Task: estimate the r2SCAN on r2SCAN+rVV10 geometries result for one CO molecule in amorphous SiC:H dielectric whose H atomic fraction is 42% (represented by Si$_{40}$C$_{44}$H$_{60}$) (at the minimum-energy site of one simulation cell, centre 2.84 Å from the closest atom of the guest-free glass, closest contact O···H = 2.60 Å) (remark: not checked against measurements; the glass is a bond-switching model; for the intact gas, which may also react with the glass).
Answer: solution energy (from the free gas, negative if bound) -0.10 eV

Task: estimate the r2SCAN molecular dynamics result for one impact of a neutral 25 eV He atom on clean (100)-oriented tungsten surface (incident along the normal, on a line that passes 0.35 Å from W 1.5 Å below the top and 1.87 Å from W 3.1 Å below the top, slab at 0 K, depths below the host's highest atom, negative above it) (remark: one trajectory, not a mean).
Answer: kinetic energy of the slab (at 11.1 fs) 0.38 eV, kinetic energy of the slab (at 13.3 fs) 1.41 eV, kinetic energy of the slab (at 18.5 fs) 2.46 eV, kinetic energy of the slab (at 22.6 fs) 2.45 eV, kinetic energy of the slab (at 26.5 fs) 2.30 eV and kinetic energy of the slab (at 30.5 fs) 2.08 eV